First-principles data

Compound	Space group	System	Functional	Remark	Surface energy [J m-2]
Hf2TiGe2 (100) surface	#127	slab thickness = 10.3 Å	HSE06	doubtful: it includes the strain energy of another functional's geometry	2.39
CeRuSn (001) surface	#12	slab thickness = 9.6 Å	PBEsol	-	1.30
SrPtCuAl5	Imm2	(010) surface, 7.3 Å film	HSE06	doubtful: it includes the strain energy of another functional's geometry	1.29
MoB-type WB (100) surface	-	slab thickness = 4.7 Å	PBEsol	-	3.96
TiBi4 (001) surface	#15	slab thickness = 9.0 Å	r2SCAN	-	0.45
ScRhPtSn (100) surface	#119	slab thickness = 6.3 Å	r2SCAN+D3(BJ)	-	1.85
KNaCd2Sb2 (11-20) surface	#164	slab thickness = 4.8 Å	r2SCAN	-	0.36
CaHfIr (100) surface	#129	slab thickness = 6.7 Å	HSE06	doubtful: it includes the strain energy of another functional's geometry	1.33
Hf3Ti2In (010) surface	#65	slab thickness = 6.6 Å	PET-OMAD-S (machine-learned potential)	-	2.04
CaRh2GaSi	I4mm	(100) surface, 4.1 Å film	r2SCAN+D3(BJ)	-	1.92
Ag8As (100) surface	#139	slab thickness = 13.0 Å	HSE06	doubtful: it includes the strain energy of another functional's geometry	0.88
SrZnSb2 (010) surface	#62	slab thickness = 10.9 Å	PET-OMAD-S (machine-learned potential)	-	0.60
BaMgAu2Zn (100) surface	#119	slab thickness = 4.3 Å	PBEsol	-	0.77
Mg4La2NiAu (010) surface	#38	slab thickness = 11.0 Å	PBEsol	-	1.02
AgTlO2 (11-20) surface	#166	slab thickness = 8.6 Å	PET-OMAD-S (machine-learned potential)	-	0.56
Mg2SeTe	R3m	(11-20) surface, 10.9 Å film	PBEsol	-	0.39